Computed values

Within r²SCAN+SOC, CsCl-type cobalt monosilicide in Pm-3m is found to have a total magnetic moment per atom of 0.46 Bohr magnetons per atom.
Within HSE, MoWTa2P4 in P3m1 is found to have a density of electronic states g(E) within roughly 0.2 eV on either side of the Fermi level of 0.345 states/eV per atom.
AlRbPH in P63mc was studied in GGA-PBEsol, where its static dielectric constant κ equals 8.6.
Within HSE, TiSn3C4 in P3m1 is found to have a computed smallest direct gap of 2.560 eV.
RuCo3Mo4W2 in Amm2 was studied in r²SCAN+rVV10, where its cell volume per atom equals 14.0 Å3/atom.
Cd3ZnO2S2 in C2 was studied in r²SCAN+D3(BJ), where its cell volume per atom equals 18.6 Å3/atom.
CuInS2 in P3m1 was studied in HSE, where its density equals 5.160 g/cm³, its mean nearest-neighbour distance equals 2.368 angstrom, its length of lattice vector a equals 3.779 angstrom, its c-axis lattice parameter equals 6.310 angstrom and its ⟨dNN⟩ (In site, 6-fold coordination) equals 2.644 angstrom. In the lab, CuInS2 (chalcopyrite, I-42d) shows a density of 4.75 g/cm³.
Within r²SCAN, AlCsSeS in Ama2 (uniaxial ε_[001] = +1%, ε⊥ = 0) (remark: without LO-TO splitting) is found to have a highest phonon wavenumber at q = 0 (without LO–TO splitting) of 500 cm^-1.
NbBaP2O8 in C2/m was studied in TM (remark: doubtful: a missing or small moment may come from starting with too little spin, or none), where its density of electronic states g(E) within roughly 0.4 eV on either side of the Fermi level equals 0.459 states/eV per atom.
Within LDA, Ge3Bi2S6 in R3m is found to have a density of electronic states g(E) within roughly 0.4 eV on either side of the Fermi level of 0.206 states/eV per atom.
hafnium ditelluride (HfTe2) in P63mc (under biaxial strain of +2% in the (0001) plane) was studied in LAK, where its computed smallest direct gap equals 0.913 eV.
Within WC, CaMnF6 in R-3 is found to have a total magnetic moment per atom of 0.38 Bohr magnetons per atom.